Calculated properties

| Compound | Case | Method | Remark | Result |
|---|---|---|---|---|
| amorphous In-Zn-O with In:Zn = 1:2 | O atom (bonded to 2 In and 1 Zn; to 3 In and 1 Zn without the defect; 3.21 Å from the defect) at an O vacancy (charge +2; the missing O was bonded to 3 In and 1 Zn; nearest metals In at 2.3 Å, Zn at 2.5 Å, In at 2.7 Å, In at 3.2 Å and In at 3.3 Å) | HSE06 on r2SCAN geometries | such values missed their lab check; a learned potential made the glass | NQCC C_Q for ¹⁷O 4.57 MHz |
| gas-phase dissociative electron attachment e⁻ + iPrNH2 → iPr + NH2⁻ | parent molecule: isopropylamine | r2SCAN-D4//ωB97X-D3(BJ) | not checked against measurements | thermodynamic energy threshold E<sub>thr</sub> at 0 K 2.69 eV |